Computed values

With transition-state theory on optB88-vdW//r²SCAN+rVV10 (no better than guessing on published processes), we obtain for the initial uptake of bis(ethylcyclopentadienyl)ruthenium after the inhibitor 2,2,6,6-tetramethyl-3,5-heptanedione (enol) (100 Pa; a layer with a one-molecule gap in each cell wherever it stays) on bare Cu(111) versus methylated amorphous SiO<sub>2</sub> (a model of SiOCH), with 2.8 Si-CH<sub>3</sub> and 1.4 OH per nm² (precursor supplied at 10 Pa) (remark: r2SCAN+rVV10 missed its lab check on sticking probabilities; first steps on ideal surfaces, not a film's selectivity; one patch of a glass that a learned potential made; the slab may have a lower form; this approach missed its lab check on selectivity; uptake on Cu(111) may be too high; uptake on SiOCH may be too high) a log10 of the uptake rate on Cu(111) over that on SiOCH (250 °C) of 7.6.